Simulation summary

crystal	method	remark	result
Ca0.7Zr0.2Cu0.05La0.05 glass	r²SCAN	a learned potential made the glass	mass density 2.504 g/cm3; average atomic coordination 12.2; average nearest-neighbor bond length 3.728 Å; formation energy per atom 0.139 eV per atom
Fe0.81B0.1Co0.09 glass	r²SCAN	a learned potential made the glass	mass density 7.574 g/cm3; average atomic coordination 12.4; average nearest-neighbor bond length 2.526 Å; formation energy per atom 0.0802 eV per atom
Ti0.85Nb0.09Pb0.06O1.98 glass	r²SCAN+rVV10	a learned potential made the glass	mass density 4.368 g/cm3; E 108 GPa; mean cationic coordination number ⟨CN⟩ 5.74; average nearest-neighbor bond length 1.996 Å; formation energy per atom -3.17 eV per atom
Mg0.45Fe0.36Zr0.19 glass	r²SCAN	a learned potential made the glass	mass density 4.313 g/cm3; average atomic coordination 12.2; average nearest-neighbor bond length 2.962 Å; formation energy per atom 0.140 eV per atom
Ta0.55La0.18Nb0.16Hf0.11O2.26 glass	r²SCAN+rVV10	a learned potential made the glass	mass density 7.174 g/cm3; E 86.3 GPa; mean cationic coordination number ⟨CN⟩ 6.23; average nearest-neighbor bond length 2.118 Å; formation energy per atom -3.22 eV per atom
amorphous Al50Mg36Si14 oxide	a learned potential	-	mass density 2.802 g/cm3; atomic density (N) 83.31 atoms/nm³; mean cationic coordination number 4.428
Fe0.82B0.1Ni0.08 glass	r²SCAN	a learned potential made the glass	mass density 7.596 g/cm3; average atomic coordination 12.5; average nearest-neighbor bond length 2.525 Å; formation energy per atom 0.0706 eV per atom
amorphous Zn35Si30W20Ga15 oxide	r²SCAN+rVV10	a learned potential made the glass	mass density 4.569 g/cm3; E 55.8 GPa; mean cationic coordination number ⟨CN⟩ 4.29; average nearest-neighbor bond length 1.827 Å; formation energy per atom -2.25 eV per atom
silicon aluminum oxynitride glass (Si0.89Al0.11O0.669N0.851)	r²SCAN+rVV10	a learned potential made the glass	mass density 2.861 g/cm3; E 180 GPa; mean cationic coordination number ⟨CN⟩ 4.01; average nearest-neighbor bond length 1.716 Å; formation energy per atom -1.83 eV per atom
zirconium lanthanum oxynitride glass (Zr0.83La0.17O1.775N0.093)	r²SCAN+rVV10	a learned potential made the glass	mass density 5.625 g/cm3; E 126 GPa; mean cationic coordination number ⟨CN⟩ 6.56; average nearest-neighbor bond length 2.212 Å; formation energy per atom -3.58 eV per atom
Zn0.54Ge0.21W0.2Sn0.05O1.66 glass	r²SCAN+rVV10	a learned potential made the glass	mass density 5.530 g/cm3; E 66.1 GPa; mean cationic coordination number ⟨CN⟩ 4.51; average nearest-neighbor bond length 1.912 Å; formation energy per atom -1.83 eV per atom
Co0.85P0.1C0.05 glass	r²SCAN	a learned potential made the glass	mass density 8.363 g/cm3; average atomic coordination 12.0; average nearest-neighbor bond length 2.469 Å; formation energy per atom 0.0645 eV per atom
silicon yttrium aluminum oxynitride glass (Si0.72Y0.23Al0.05O0.383N0.985)	r²SCAN+rVV10	a learned potential made the glass	mass density 3.581 g/cm3; E 162 GPa; mean cationic coordination number ⟨CN⟩ 4.51; average nearest-neighbor bond length 1.939 Å; formation energy per atom -1.81 eV per atom
amorphous Hf50Ti31Ta19 oxide	r²SCAN+rVV10	a learned potential made the glass	mass density 7.633 g/cm3; E 122 GPa; mean cationic coordination number ⟨CN⟩ 6.05; average nearest-neighbor bond length 2.033 Å; formation energy per atom -3.45 eV per atom
Sb-Te-As glass (30 at.% Te and 20 at.% As, balance Sb)	r²SCAN+rVV10	a learned potential made the glass	mass density 5.952 g/cm3; E 28.8 GPa; average atomic coordination 2.89; average nearest-neighbor bond length 2.826 Å; formation energy per atom 0.0704 eV per atom
S0.45As0.4Ga0.15 glass	a learned potential	-	mass density 3.577 g/cm3; atomic density (N) 39.27 atoms/nm³; average coordination number Z 2.783